Computed values

Task: estimate the DFT-PBEsol result for barium ruthenium aluminum oxide (Ba2RuAlO6) [Fm-3m] (sheared by +1.5% between the [110] and [001] axes) (remark: not the ground state; without LO-TO splitting).
Answer: maximum zone-center phonon frequency (no LO-TO splitting) 722 1/cm

Task: estimate the DFT (LDA) result for hafnium zirconium oxide (HfZrO) [P3m1].
Answer: DOS within ~0.2 eV of EF 0.294 states/eV per atom and mean magnitude of the group velocity on the Fermi surface 5.189 10⁵ m/s

Task: estimate the DFT-r2SCAN result for Br3 Sb1 Sr3 [Pm-3m] (using the Sr3AsBr3 cell parameters).
Answer: theoretical E_gap 1.65 eV

Q: What does DFT-PBEsol give for ZrCu2Ga intermetallic [Fm-3m] (remark: without LO-TO splitting)?
A: The maximum zone-center phonon frequency (no LO-TO splitting) is 214 1/cm.

Task: estimate the DFT-HSE06 result for barium radium palladium oxide (BaRaPd2O6) [P3m1].
Answer: enthalpy of formation -1.43 eV per atom

Task: estimate the HISS result for ordered GeS0.4Se0.6 [R-3m].
Answer: theoretical smallest direct gap 0.316 eV

When CuBr (F-43m) is measured, the band gap is 2.94 eV (cubic, 300 K, direct).
Task: estimate the DFT-HSE06 result for gamma-CuBr [F-43m].
Answer: theoretical E_gap 2.16 eV

Task: estimate the DFT (LDA) result for BaTe3 [Cmcm].
Answer: enthalpy of formation -0.77 eV per atom

Task: estimate the DD-RSH-CAM result for zinc aluminum telluride (ZnAl2Te4) [P-42m].
Answer: theoretical E_gap 2.33 eV

Task: estimate the DFT-PBEsol result for ordered Mg0.25Cd0.75S0.75Se0.25 [P3m1] (biaxially strained by +1.2% in the (0001) plane).
Answer: volume per atom 25.3 Å³ per atom

Task: estimate the DFT-HSE06 result for lead magnesium hydride (PbMg2H6) [P4/mmm].
Answer: conduction-band effective mass 0.39 mₑ

Q: What does DFT (LDA) give for Bi1 In1 S6 Sb2 [R3m] (remark: doubtful: the gap is so narrow that the bands may be inverted)?
A: The direction-averaged hole mass mh (harmonic mean) is 0.407 mₑ.

Q: What does DFT-r2SCAN give for Al1 B2 Lu1 O6 [R-3]?
A: The volume per atom is 9.5 Å³ per atom.

Q: What does DFT-r2SCAN give for antiperovskite Mn4N [Pm-3m] (+1.5% uniaxial strain along [001], other dimensions held)?
A: The lowest optical phonon frequency at Γ (imaginary shown as negative) is 188.3 1/cm.

Q: What does DFT-PBEsol give for ordered Hf0.5Ti2.5MoGa2 [C2/m]?
A: The enthalpy of formation is -0.44 eV per atom.

Q: What does DFT (LDA) give for Ca3 S1 Se2 [P-3m1]?
A: The conduction-band effective mass is 0.37 mₑ.